Computed values

Formula	System	Functional	Remark	E_seg relative to a substitutional site in bulk Cu (negative if bound) [eV]
Zr solute in the Σ19 (331)/[1-10] symmetrical tilt grain boundary of fcc Cu	substituting for Cu 3.3 Å from the boundary plane, one solute atom per 1.11 nm²	r²SCAN	this method missed its lab check	-0.27